HSE06 predicts that strontium palladium silicide (Sr2Pd2Si) (space group Fdd2) has a computed bandgap of 0.00 eV.